First-principles data

r²SCAN predicts that MgZrRh4Zn2 (P4/mmm) has a C11 of 281 GPa, a C12 of 102 GPa, a C13 of 136 GPa, a C33 of 246 GPa, a C44 of 90.2 GPa and a C66 of 60.1 GPa.
r²SCAN predicts that monoclinic RbCrUO6(NO3) (P2_1/c, No. 14) has a main component V_zz of the EFG tensor at Rb of 3.14 ×10²¹ V/m², an asymmetry parameter of the electric field gradient at Rb of 0.63, a Rb NQCC (absolute value) of 10.1 MHz, a highest pure quadrupole resonance frequency of rubidium of 5.39 MHz, a main component V_zz of the EFG tensor at Cr of -1.11 ×10²¹ V/m² and an asymmetry parameter of the electric field gradient at Cr of 0.88.
r²SCAN predicts that UCoAs2 (P4/nmm) has a local magnetic moment on U of 2.00 Bohr magnetons and a local magnetic moment on Co of -1.52 Bohr magnetons.
r2SCAN+U predicts that cubic holmium copper manganese oxide (HoCu3Mn4O12) (Im-3, No. 204) has a shear modulus of 109 GPa, a Young's modulus (Y) of 280 GPa, a transverse contraction ratio of 0.29, a ρ_calc of 6.69 g cm⁻³, a bulk modulus (K) of 222 GPa and a universal anisotropy index (5G_V/G_R + K_V/K_R − 6) of 0.01.
r2SCAN+rVV10 gives monoclinic Zn3(PO4)2·8H2O (C2/m, No. 12) an effective mass of electrons in the layer plane of 0.44 mₑ, an n-type DOS effective mass of 0.44 mₑ, a N_c at 300 K of 7.4e+18 cm⁻³, an energy offset of the second conduction band from the first of 2.67 eV, a hole effective mass of 9.1 mₑ and an in-plane hole effective mass of 7.0 mₑ.
r2SCAN+U predicts that monoclinic francium cobalt vanadium fluoride (FrCoVF6) (C2/m, No. 12) has a Curie temperature (Tc) of 8.1 K, a magnetic transition temperature from mean-field theory (MFT) of 20 K, a paramagnetic Curie–Weiss temperature of -35 K, a magnon bandwidth of 7.3 meV, a magnon stiffness of 36 meV Å² and an exchange stiffness A of 0.10 pJ/m.
r²SCAN predicts that orthorhombic intermetallic LaMgCu (Pmma, No. 51) has an unscreened intraband plasma energy of 3.02 eV, a smallest principal Drude plasma energy ħω_p of 2.75 eV, a lowest plasmon energy of 11.22 eV, a LSPR quality factor −ε′/ε″ (λ = 633 nm) of 0.57, a solar absorptance at zero transmittance of 35 % and a fraction of daylight transmitted by a 10-nm-thick film of 31 %.
r²SCAN predicts that RbFeHfS3 (P-1) has a centroid of the occupied S 3p PDOS (E_VBM = 0) of -3.95 eV.